| Crystal | System | Method | Remark | Result |
|---|---|---|---|---|
| reaction MoCp(CO)2* → MoCp(CO)* + CO* on Mo(110) | - | optB88-vdW//rev-vdW-DF2 | this method puts whole depositions too far uphill; close to its periodic image, so may depend on the cell's size | reaction energy (each species adsorbed separately) 0.88 eV |
| gaseous MoCpMe(CO)3 | name: tricarbonyl(cyclopentadienyl)(methyl)molybdenum | PBE0-D3(BJ)//ωB97X-D3(BJ) | not checked against measurements | vertical ionization energy 7.75 eV; adiabatic ionization energy 7.42 eV; adiabatic electron affinity (the anion is rearranged) 0.96 eV; anion vertical detachment energy (the anion is rearranged) 2.64 eV |
| gas-phase reaction SiCl(CH3)3 + Si(CH3)(OSiH3)3 → Si(CH3)4 + SiCl(OSiH3)3 | second reactant: a molecular model of a methyl; surface modeled: a low-k organosilicate | ωB97X-D3(BJ) | - | reaction entropy at 298 K and 1 bar 11.1 J/(mol K); zero-point contribution to the reaction enthalpy -2.0 kJ/mol |
| F-doped amorphous In-Zn-O (one F_O, In:Zn = 1:3) | on a fourfold-coordinated O site with Zn (1.97, 1.99, 2.06 Å) and In (2.22 Å) neighbors in the pristine host | HSE06 (relaxed in HSE06) | a learned potential made the glass; not checked against measurements; one site in one model | transition level below conduction band (+1/-1) -1.79 eV |
| gas-phase reaction SeH(SMe) → SeH + SMe | - | ωB97M(2)//PBE0-D3(BJ) | not checked against measurements | bond dissociation enthalpy at 298 K 232.7 kJ/mol |
| monoclinic (P21/c) Hf0.5Zr0.5O2 with Ga on 12.5% of the cation sites and Nb on 12.5% of the cation sites | stress-free, one quasi-random Hf12Zr12Ga4Nb4O64 cell | LDA | not checked against measurements | shortest edge of the pseudocubic cell 5.021 Å; middle edge of the pseudocubic cell 5.079 Å; longest edge of the pseudocubic cell 5.230 Å |
| the reaction MoO(NH)Cl* + H* → MoO(NH)* + HCl* on Mo/N-terminated β-Mo2N(001) | - | RPBE//rev-vdW-DF2 | this method puts whole depositions too far uphill | reaction energy (each species adsorbed separately) 1.43 eV |
| Zr-substituted HfO2 with the tetragonal P42/nmc structure and an Zr cation fraction of 50% | fully relaxed, single Hf16Zr16O64 SQS | PBEsol | - | shortest edge of the pseudocubic cell 5.057 Å; middle edge of the pseudocubic cell 5.057 Å; longest edge of the pseudocubic cell 5.173 Å |
| (111) surface of silicon with one H atop every top-layer Si atom | etch step (*Si)SiF3 + H2O(g) → *SiH + SiF3(OH)(g) (H2O breaking the last Si-Si back bond), lateral cell area of 1.15 nm² | transition-state theory on RPBE//r2SCAN+rVV10 | r2SCAN+rVV10 missed its lab check on barriers | log10 of the rate of crossing the barrier in s⁻¹ (from the gas at 1 Torr, per free site, 25 °C) -24.8; log10 of the rate of crossing the barrier in s⁻¹ (from the gas at 1 Torr, per free site, 250 °C) -13.2; log10 of the rate of crossing the barrier in s⁻¹ (from the gas at 1 Torr, per free site, 600 °C) -6.8 |
| monoclinic (P21/c) HfO2 with Y on 6.25% of the cation sites, Gd on 6.25% of the cation sites and compensating vacancies on 3.12% of the O sites | stress-free, one quasi-random Hf28Y2Gd2O62 cell | HSE06 | - | mean static permittivity (at fixed strain) 17.0; lowest principal static permittivity (at fixed strain) 14.9; middle principal static permittivity (at fixed strain) 17.3; highest principal static permittivity (at fixed strain) 18.7 |
| cyclo-SiSiSi_ads at the Ru(10-15) surface | - | rev-vdW-DF2 | an adsorbate's atoms are at most weakly bonded to each other | net Bader charge on the adsorbate 0.84 e; work function change on adsorption (one adsorbate per 1.35 nm²) 0.11 eV; highest harmonic wavenumber of the adsorbate 286 cm-1 |
| O interstitial in 1:2:1 (In:Ga:Zn) amorphous In-Ga-Zn oxide | at a site where it rests at charge 0 as a peroxide ion, with O bonded to Ga at 1.91 Å, Zn at 1.94 Å, and O bonded to Ga at 1.87 Å | HSE06 | a learned potential made the glass; not checked against measurements, and a related check on crystals missed; the RPA puts such levels lower in energy; one site in one model | transition level below conduction band (0/-2) 1.11 eV |